r²SCAN predicts that P substituting for Ru at the Σ3 (111)[1-10] symmetric tilt grain boundary in CsCl-type RuAl (1.62 solute atoms per nm²) has a shortest P-Ru contact of 2.29 Å, a shortest P-Al contact of 2.50 Å, a Q_Bader of solute P of -1.16 e and an expansion normal to the boundary relative to the clean boundary of -0.01 Å.